First-principles data

With G₀W₀@r2SCAN (with r2SCAN's spin-orbit coupling added), we obtain for trigonal K₂PtC₂ (P-3m1) a theoretical lowest direct G₀W₀ quasiparticle gap including SOC of 1.74 eV and a theoretical difference between the direct and fundamental band gaps (G0W0+SOC) of 0.04 eV. With G₀W₀@r2SCAN (with r2SCAN's spin-orbit coupling added), we obtain for monoclinic Pb₃(BO₃)₂ (C2/m) a theoretical lowest direct G₀W₀ quasiparticle gap including SOC of 4.34 eV and a theoretical difference between the direct and fundamental band gaps (G0W0+SOC) of 0.17 eV. With G₀W₀@r2SCAN (with r2SCAN's spin-orbit coupling added), we obtain for monoclinic Zn₂GeSiN₄ (P2₁) a theoretical lowest direct G₀W₀ quasiparticle gap including SOC of 4.49 eV and a theoretical difference between the direct and fundamental band gaps (G0W0+SOC) of 0.00 eV. Calculations on tetragonal Mg₄CdTe₅ (I-4) with G₀W₀@r2SCAN (with r2SCAN's spin-orbit coupling added) yield a theoretical lowest direct G₀W₀ quasiparticle gap including SOC of 3.37 eV and a theoretical difference between the direct and fundamental band gaps (G0W0+SOC) of 0.00 eV. With G₀W₀@r2SCAN (with r2SCAN's spin-orbit coupling added), we obtain for rhombohedral PbGe(BO₃)₂ (R-3) a theoretical lowest direct G₀W₀ quasiparticle gap including SOC of 6.48 eV and a theoretical difference between the direct and fundamental band gaps (G0W0+SOC) of 0.31 eV. Calculations on tetragonal SrLa₂Se₄ (I-42d) with G₀W₀@r2SCAN (with r2SCAN's spin-orbit coupling added) yield a theoretical lowest direct G₀W₀ quasiparticle gap including SOC of 3.06 eV and a theoretical difference between the direct and fundamental band gaps (G0W0+SOC) of 0.00 eV. With G₀W₀@r2SCAN (with r2SCAN's spin-orbit coupling added), we obtain for chalcopyrite-type zinc germanium phosphide a theoretical lowest direct G₀W₀ quasiparticle gap including SOC of 2.10 eV and a theoretical difference between the direct and fundamental band gaps (G0W0+SOC) of 0.11 eV. Calculations on Cs2Te (Pnma) with G₀W₀@r2SCAN (with r2SCAN's spin-orbit coupling added) yield a theoretical lowest direct G₀W₀ quasiparticle gap including SOC of 3.41 eV and a theoretical difference between the direct and fundamental band gaps (G0W0+SOC) of 0.00 eV. Calculations on monoclinic zirconium tungstate (ZrW₂O₈) (C2/m) with G₀W₀@r2SCAN (with r2SCAN's spin-orbit coupling added) yield a theoretical lowest direct G₀W₀ quasiparticle gap including SOC of 5.28 eV and a theoretical difference between the direct and fundamental band gaps (G0W0+SOC) of 0.07 eV. With G₀W₀@r2SCAN (with r2SCAN's spin-orbit coupling added), we obtain for tetragonal CdZnS₂ (P-4m2) a theoretical lowest direct G₀W₀ quasiparticle gap including SOC of 2.84 eV and a theoretical difference between the direct and fundamental band gaps (G0W0+SOC) of 0.00 eV. With G₀W₀@r2SCAN (with r2SCAN's spin-orbit coupling added), we obtain for orthorhombic BaAg₂SiS₄ (I222) a theoretical lowest direct G₀W₀ quasiparticle gap including SOC of 2.63 eV and a theoretical difference between the direct and fundamental band gaps (G0W0+SOC) of 0.47 eV. Calculations on orthorhombic YScSe₃ (Cmcm) with G₀W₀@r2SCAN (with r2SCAN's spin-orbit coupling added) yield a theoretical lowest direct G₀W₀ quasiparticle gap including SOC of 1.80 eV and a theoretical difference between the direct and fundamental band gaps (G0W0+SOC) of 0.50 eV.